Compound & System & Theory & Remark & Result & experiment \\
\hline
TiRu(110)/monoclinic Al$_{2}$O$_{3}$(100) & - & r²SCAN+rVV10 with HSE06 band edges & this method failed a lab check: a barrier's change between two metals on one substrate & electron barrier 1.95 eV; hole barrier 4.68 eV & - \\
rhombohedral perovskite-structured LaAlO$_{3}$(10$\bar{1}$0)/Ag(001) interface & - & r²SCAN+rVV10 with HSE06 band edges & - & electron barrier 1.64 eV & - \\
Pd$_{2}$B(110)/SrMg$_{2}$N$_{2}$(0001) & - & r²SCAN+rVV10 with HSE06 band edges & this method failed a lab check: a barrier's change between two metals on one substrate & electron barrier 2.21 eV; hole barrier 0.73 eV & - \\
Be contact to ZnO(10$\bar{1}$0) & - & r²SCAN with HSE06 band edges & this method failed its lab check & electron barrier -0.31 eV; hole barrier 2.81 eV & - \\
Bi$_{2}$Ir$_{2}$O$_{7}$(111)/ε-GaSe(0001) & - & r²SCAN+rVV10 with HSE06 band edges & this method failed a lab check: a barrier's change between two metals on one substrate & electron barrier 0.24 eV; hole barrier 1.54 eV & - \\
MnZn3 on AlN(0001) & - & r²SCAN with HSE06 band edges & this method failed its lab check & electron barrier 2.51 eV; hole barrier 3.10 eV & - \\
Pm-3m YAg(100) on Pnna GeAsSe(001) & - & r²SCAN+rVV10 with HSE06 band edges & this method failed a lab check: a barrier's change between two metals on one substrate & electron barrier 1.33 eV; hole barrier 0.95 eV & - \\
TiN(100)/CuBSe$_{2}$(110) & - & r²SCAN+rVV10 with HSE06 band edges & this method failed a lab check: a barrier's change between two metals on one substrate & electron barrier 0.82 eV; hole barrier 1.53 eV & - \\
Te in place of Si at the interface of NiSi2(001) on Si(001) & 1.69×10¹⁴ per cm² & HSE06 hybrid DFT & a lone dopant may differ; an idealized interface; the same calculation in r2SCAN failed its lab check & electron barrier 0.09 eV; hole barrier 1.06 eV & - \\
N in place of Si at the interface of C54-TiSi2(311) on Si(111) & 1.3×10¹⁴ per cm² & HSE06 hybrid DFT & another sort of site lies lower; an idealized interface; the same calculation in r2SCAN failed its lab check & electron barrier 0.37 eV; hole barrier 0.78 eV & - \\
WTe$_{2}$(001)/cubic GaN(110) & - & r²SCAN+rVV10 with HSE06 band edges & this method failed a lab check: a barrier's change between two metals on one substrate & electron barrier 1.35 eV; hole barrier 1.65 eV & - \\
4H-SiC channel with an a-Al$_{0.5}$Si$_{0.5}$N$_{1.17}$ dielectric & - & r²SCAN with hybrid band edges & a learned potential made the glass; this method failed a lab check: barrier for electrons & electron barrier 1.142 eV & - \\
ZrMo2 on F-terminated diamond(111) & - & r²SCAN with HSE06 band edges & this method failed its lab check & electron barrier 0.27 eV; hole barrier 5.03 eV & - \\
Ca contact to Cd$_{2}$SeTe(001) & - & r²SCAN with HSE06 band edges & this method failed a lab check: a barrier's change between two contacts on one III–V crystal; this method failed a lab check: a barrier's change between two nitrides or other such compounds on Si or Ge & electron barrier -0.37 eV; hole barrier 1.47 eV & - \\
I41md NbP(103) on C2/c Ta2O5(110) & - & r²SCAN+rVV10 with HSE06 band edges & this method failed a lab check: a barrier's change between two metals on one substrate & electron barrier 1.71 eV; hole barrier 2.98 eV & - \\
Nb$_{4}$O$_{5}$(201)/Th$_{3}$N$_{4}$(0001) & - & r²SCAN+rVV10 with HSE06 band edges & this method failed a lab check: a barrier's change between two metals on one substrate & electron barrier 0.61 eV; hole barrier 1.63 eV & - \\
Fm-3m La(111) on Pmn21 Cu3PSe4(010) & - & r²SCAN+rVV10 with HSE06 band edges & this method failed a lab check: a barrier's change between two metals on one substrate & electron barrier 0.08 eV; hole barrier 0.99 eV & - \\
SiC(10$\bar{1}$0) (4H type)/Cu(001) interface & - & r²SCAN+rVV10 with HSE06 band edges & - & electron barrier 1.76 eV & Cu on SiC: Schottky barrier for electrons = 1.3 eV (300 K, n-type, highest reported value) \\
Im-3m Mo(110) on Pbca PdS2(001) & - & r²SCAN+rVV10 with HSE06 band edges & this method failed a lab check: a barrier's change between two metals on one substrate & electron barrier 0.44 eV; hole barrier 0.47 eV & - \\
Hf$_{5}$Sn$_{3}$ contact to Cd$_{2}$SeTe(001) & - & r²SCAN with HSE06 band edges & this method failed its lab check & electron barrier -0.24 eV; hole barrier 1.33 eV & - \\
Ta contact to InAs(100) & - & r²SCAN with HSE06 band edges & this method failed a lab check: a barrier's change between two contacts on one III–V crystal; this method failed a lab check: a barrier's change between two nitrides or other such compounds on Si or Ge & electron barrier -0.47 eV; hole barrier 0.72 eV & - \\
rhombohedral trifluoride-structured AlF$_{3}$(10$\bar{1}$0)/Ru(0001) interface & - & r²SCAN+rVV10 with HSE06 band edges & - & electron barrier 2.68 eV & - \\
β-YF3-structured YF$_{3}$(111)/Ti(0001) interface & - & r²SCAN+rVV10 with HSE06 band edges & - & electron barrier 2.99 eV & - \\
HfB$_{2}$ contact to GaN(000$\bar{1}$) & - & r²SCAN with HSE06 band edges & this method failed its lab check & electron barrier 2.69 eV; hole barrier 0.47 eV & - \\